Calculated properties

Al2Pt2TaGe (I4/mmm, #139) was studied in DFT-PBEsol, where its formation energy equals -0.53 eV per atom.
NiTlSe (C2/m) was studied in OFR2 (remark: doubtful: it includes the strain energy of another functional's geometry), where its formation energy equals -0.24 eV per atom.